Within ωB97M-V/SMD//B3LYP-D4, the first transition state in the aqueous cleavage of the Sb-O bond of Sb(OH)2-OSb(OH)2 (a cluster model of the native oxide of a III-V compound of Sb) by F⁻ (3 further explicit waters, etchant at 1 mol/L, associative path; at this point: Sb-F forms) is found to have a Sb-O Wiberg bond order (bond to the leaving group) of 0.69, an IAO-derived charge of the antimony center of 1.59 e, an IAO charge q(O) of the leaving atom of -1.00 e and a Wiberg bond index of the forming Sb–F bond of 0.05.

the second transition state in the aqueous cleavage of the Sb-O bond of Sb(OH)2-OSb(OH)2 (a cluster model of the native oxide of a III-V compound of Sb) by HF2⁻ (3 further explicit waters, etchant at 1 mol/L, associative path; at this point: 2 H transfers) was studied in ωB97M-V/SMD//B3LYP-D4, where its Sb-O Wiberg bond order (bond to the leaving group) equals 0.46, its IAO-derived charge of the antimony center equals 1.61 e and its IAO charge q(O) of the leaving atom equals -0.95 e.